Calculated properties

formula & space group & case & method & remark & principal ²⁹Si hyperfine value (smallest in size) [MHz] & principal ²⁹Si hyperfine value (middle in size) [MHz] & principal ²⁹Si hyperfine value (largest in size) [MHz] \\
\hline
alpha-quartz SiO$_{2}$ & - & (K$_\text{i}$ + C$_\text{O}$) complex, charge 0, spin 1/2, about C1 symmetry, nucleus: Si with 3 O at 1.61 to 1.62 Å and 1 C at 1.82 Å, 1.82 Å from the atom with the most spin & HSE & the isotropic part lacks core polarization & 42.2 & 44.9 & 46.4 \\
hafnon (HfSiO$_{4}$) & - & (v$_\text{Hf}$ + Si$_\text{Hf}$) complex, charge 0, spin 1, about C1 symmetry, nucleus: Si with 4 O at 1.60 to 1.70 Å, 4.42 Å from the atom with the most spin & HSE & the isotropic part lacks core polarization & 15.2 & 16.6 & 17.0 \\
diamond cubic Si & Fd-3m & Ga on Si's site next to interstitial Ni, charge 0, spin 1/2, about Cs symmetry, nucleus: Si with 1 Ni at 2.33 Å, 3 Si at 2.34 to 2.37 Å and 1 Ga at 2.55 Å, 2.33 Å from the atom with the most spin, mean of 2 alike & HSE & the isotropic part lacks core polarization & 5.45 & 8.90 & -22.9 \\
4H-SiC & P63mc & interstitial Ir, 4H polytype, charge 0, spin 1/2, about C1 symmetry, nucleus: Si with 4 C at 1.77 to 1.89 Å, 1.77 Å from the atom with the most spin & HSE & the isotropic part lacks core polarization & -18.2 & -19.6 & -27.6 \\